DFT results

rhombohedral RhPt3Pd3(10-11) surface (R-3), 11.4 Å film by PBEsol => calculated band gap 0.00 eV
Pt5Cu4 (I4/mmm) by MS-B86bl => calculated band gap 0.00 eV
monoclinic CaGeO3(001) surface (C2/c), 8.0 Å film by r2SCAN => calculated band gap 2.65 eV
orthorhombic V4Pd(100) surface (Fmmm), 10.7 Å film by HSEsol => calculated band gap 0.00 eV